Calculated properties

With harmonic transition-state theory on r2SCAN+rVV10//rev-vdW-DF2, we obtain for the reaction SiH2I2* → SiHI2* + H* on Si-terminated PtSi(011) (axes b < a < c) precovered with 3.8 CH3 per nm² (1.58 nm² surface supercell) (remark: the same calculation in rev-vdW-DF2 missed its lab check on clean surfaces' barriers) a log10 k_fwd (s⁻¹) at 200 °C of 10.3, a log10 k_fwd (s⁻¹) at 300 °C of 10.6, a log10 k_fwd (s⁻¹) at 400 °C of 10.9 and a log10 of the reverse rate coefficient in s⁻¹ per surface site at 300 °C, for unit coverages of the reacting species of -3.5.
Calculations on dissociation of adsorbed CH3C(CH)CH3 into adsorbed CH3CCH3 and CH on the (110) surface of tetragonal MoSi2, Mo/Si-terminated with harmonic transition-state theory on optB88-vdW//rev-vdW-DF2 (remark: the same calculation in rev-vdW-DF2 missed its lab check on barriers; the barrier may be too low, as DFT didn't follow the whole path) yield a log10 k_fwd (s⁻¹) at 200 °C of 7.5, a log10 k_fwd (s⁻¹) at 300 °C of 8.6, a log10 k_fwd (s⁻¹) at 400 °C of 9.5 and a log10 of the reverse rate coefficient in s⁻¹ per surface site at 300 °C, for unit coverages of the reacting species of 3.5.
Calculations on Al(CH3CH(CH2)CH3)(Cp)* → Al(Cp)* + CH3CH(CH2)CH3* on Al/Ru-terminated RuAl(110) with harmonic transition-state theory on optB88-vdW//rev-vdW-DF2 (remark: the same calculation in rev-vdW-DF2 missed its lab check on barriers; an adsorbate's ring lies on the surface, and has nearly left its metal; the barrier may be far too high, as the top wasn't joined to the reactant; no saddle, as the path falls straight to the products) yield a log10 k_fwd (s⁻¹) at 200 °C of 4.7, a log10 k_fwd (s⁻¹) at 300 °C of 6.1, a log10 k_fwd (s⁻¹) at 400 °C of 7.1 and a log10 of the reverse rate coefficient in s⁻¹ per surface site at 300 °C, for unit coverages of the reacting species of 8.1.
Calculations on RhCl(CO)2* + Al* → Rh(CO)2* + AlCl* on Rh(100) with harmonic transition-state theory on r2SCAN+rVV10//rev-vdW-DF2 (remark: the same calculation in rev-vdW-DF2 missed its lab check on barriers) yield a log10 of the site-normalized forward rate constant in s⁻¹ at unit coverages, 200 °C of 10.4, a log10 of the site-normalized forward rate constant in s⁻¹ at unit coverages, 300 °C of 10.8, a log10 of the site-normalized forward rate constant in s⁻¹ at unit coverages, 400 °C of 11.1 and a log10 of the reverse rate coefficient in s⁻¹ per surface site at 300 °C, for unit coverages of the reacting species of 5.3.